DFT results

gaseous [TaF5]2, name: tantalum pentafluoride dimer
functional: B2GP-PLYP-D3(BJ)//ωB97X-D3(BJ)
remark: not checked against measurements
vertical ionization energy: 15.13 eV
adiabatic ionization energy: 13.21 eV
vertical electron affinity: 1.25 eV
adiabatic electron affinity: 1.92 eV
anion vertical detachment energy: 3.06 eV

low-density amorphous structure of InGaZnO4 at 5.24 grams per cubic centimetre, In atom (bonded to 5 O at 2.02 to 2.38 Å), quenched sample no. 3, free of defects
functional: LAK on r2SCAN geometries
remark: such values missed their lab check, which had only other elements; a learned potential made the glass
quadrupole coupling C_Q of ¹¹⁵In: -367 MHz